{"formula": "bcc elemental iron(110) surface", "sg": "Im-3m", "case": "10.0 Å film", "xc": "DFT-PBE", "remark": "doubtful", "spin polarisation near the Fermi level [%]": -0.34}
{"formula": "C14 Laves phase Fe2Ti", "sg": "P63/mmc", "case": "Mo substitutional on Fe (Mo_{Fe}) (site 2 of 2), 4.17% Mo", "xc": "DFT-PBE", "spin polarisation near the Fermi level [%]": -9.05, "net spin moment of the cell [μB]": 28.64, "largest spin moment on one atom [μB]": 1.649}
{"formula": "VFeCoGe", "sg": "F-43m", "xc": "DFT-PBE", "remark": "doubtful: the average over energy may be far from the value at the Fermi level itself, and can even change the other way", "spin polarisation near the Fermi level [%]": 53.96}
{"formula": "AlFe2B2 MAB phase", "case": "C substitutional on B (C_{B}), 25% C", "xc": "DFT (LDA)", "spin polarisation near the Fermi level [%]": -33.67, "net spin moment of the cell [μB]": 5.604, "largest spin moment on one atom [μB]": 1.469}
{"formula": "L12 FePd3(111) surface", "case": "4.5 Å film", "xc": "DFT-PBE", "spin polarisation near the Fermi level [%]": -59.14, "largest spin moment on one atom [μB]": 3.323}
{"formula": "intermetallic IrCo", "case": "film with its surfaces parallel to the (001) planes, about 9 Å thick ({311} on the underlying cubic axes), with Ru for the outermost Ir", "xc": "DFT-PBEsol", "spin polarisation near the Fermi level [%]": -9.42, "largest spin moment on one atom [μB]": 1.228}
{"formula": "L10 iron platinum(110) surface", "case": "9.5 Å film", "xc": "DFT-PBEsol", "remark": "doubtful", "spin polarisation near the Fermi level [%]": -51.05}
{"formula": "intermetallic Fe3Ni2", "sg": "C2/m", "xc": "DFT-PBEsol", "remark": "doubtful", "spin polarisation near the Fermi level [%]": -44.10}